| compound | symmetry | system | theory | remark | change in volume [%] |
|---|---|---|---|---|---|
| In3Al2B2N7 | I4mm | at 3 GPa | r²SCAN | - | -2.312 |
| Pb$_3$Si$_{13}$ | R3m, #160 | at a pressure of 2 GPa | r²SCAN | - | -2.585 |
| aluminum antimonide | R$\bar{3}$m, #166 | at a pressure of 4 GPa | r²SCAN | - | -5.772 |
| Ta$_2$NbRu$_3$ | P4/mmm, #123 | at a pressure of 20 GPa | r²SCAN | - | -6.862 |
| SnZn$_4$Se$_5$ | I4/mmm, #139 | at a pressure of 5 GPa | r²SCAN | - | -5.983 |
| BaAlBO$_3$F$_2$ | P6$_3$/m, #176 | at a pressure of 12 GPa | HSE06 | - | -11.68 |
| HfTi$_2$SnS$_8$ | P3m1, #156 | at a pressure of 1 GPa | HSE06+D3 | - | -3.855 |
| Na$_5$CuN$_2$ | I4/mmm, #139 | at a pressure of 4 GPa | r²SCAN | - | -10.10 |
| HfAu2 | I4/mmm | at 6 GPa | r²SCAN | - | -3.190 |
| W$_3$MoCu$_2$Co$_{10}$ | P4/mmm, #123 | at a pressure of 2.5 GPa | r²SCAN | - | -0.936 |
| Cr$_5$Ir | P4/mmm, #123 | at a pressure of 4 GPa | PBEsol | - | -1.371 |
| MgAuP | P63/mmc | at 12 GPa | r²SCAN | - | -11.25 |
| MgMnSe$_2$ | P$\bar{4}$m2, #115 | at a pressure of 6 GPa | PBEsol | - | -9.059 |
| tetragonal CrB | I41/amd | at 5 GPa | r²SCAN | - | -1.468 |
| Mo2Ru3 | P3m1 | at 8 GPa | r²SCAN | - | -2.501 |
| InGaNSb | P3m1, #156 | at a pressure of 12 GPa | r²SCAN | - | -14.67 |
| Ti$_2$V$_2$C$_3$ | R3m, #160 | at a pressure of 3 GPa | r²SCAN | - | -1.334 |
| COSe | R3m | at 4 GPa | HSE06+D3 | - | -28.73 |
| KAlSe$_2$ | I$\bar{4}$2d, #122 | at a pressure of 8 GPa | HSE06 | - | -19.67 |
| Ag$_2$S$_3$ | R$\bar{3}$m, #166 | at a pressure of 5 GPa | r2SCAN+D3(BJ) | - | -4.572 |
| Y$_3$AlO$_6$ | R3, #146 | at a pressure of 12 GPa | PBEsol | - | -7.176 |
| Fe3InSn2 | P6/mmm | at 12 GPa | PBEsol | - | -7.676 |
| BaMgIn$_3$ | I$\bar{4}$m2, #119 | at a pressure of 3 GPa | r²SCAN | - | -6.208 |
| CB$_4$Cl$_6$O | R3m, #160 | at a pressure of 0.5 GPa | HSE06+D3 | - | -6.544 |
| TiMo$_3$S$_2$Te$_6$ | P3m1, #156 | at a pressure of 4.5 GPa | r2SCAN+rVV10 | - | -8.215 |
| Cd$_7$S$_5$SeTe | R3m, #160 | at a pressure of 6 GPa | r²SCAN | - | -6.577 |
| β-krypton difluoride | - | at a pressure of 1 GPa | HSE06+D3 | - | -7.413 |
| C$_{10}$H$_{24}$N$_2$NiO$_6$ | C2, #5 | at a pressure of 4 GPa | r2SCAN+rVV10 | doubtful: two programs disagree under rVV10 | -16.98 |
| Ca$_2$HfTiO$_6$ | I4/m, #87 | at a pressure of 3 GPa | HSE06 | - | -1.609 |
| Cd$_4$ZnO$_5$ | R3m, #160 | at a pressure of 8 GPa | r²SCAN | - | -6.283 |
| YAB (YAl3B4O12) | R32 | at 16 GPa | HSE06 | - | -6.864 |
| Sr$_2$Zn$_4$Ga$_3$Sn | P$\bar{4}$m2, #115 | at a pressure of 2 GPa | r²SCAN | - | -3.291 |